Calculated properties

Formula & Symmetry & Functional & Remark & Result & measured \\
\hline
La4FeCuO8 & No. 65 & DFT-PBEsol & - & lattice parameter along the a axis 5.616 Å; length of lattice vector b 12.51 Å; length of lattice vector c 5.617 Å; density ρ 6.758 g/cm^3; avg. NN distance r_NN 2.166 Å; shortest center-to-vertex distance in the Fe coordination polyhedron 1.883 Å & - \\
Pb3SSe2 & P-3m1 & DFT-PBE & doubtful & conduction-band effective mass 0.13 m0 & - \\
NiTi & No. 123 & DFT-r2SCAN & - & enthalpy of formation -0.3 eV per atom & NiTi (CsCl type, Pm-3m): formation enthalpy -15.9 kcal/mol (298 K) \\
Cd4Se3Te & P3m1 & DFT-PBEsol & - & enthalpy of formation -0.5 eV per atom & - \\